DFT results

Task: estimate the r2SCAN result for NbRu5Si4 [P4/mmm].
Answer: ρλ along the worst axis 27.1 ×10⁻¹⁶ Ω m²

Q: What does r2SCAN give for Sr2Au3In4Bi [P-4m2]?
A: The ρλ along the worst axis is 48.0 ×10⁻¹⁶ Ω m².